DFT results

With r2SCAN+rVV10, we obtain for V2InLuO8 (I-4m2) an electron effective mass of 2.18 electron masses.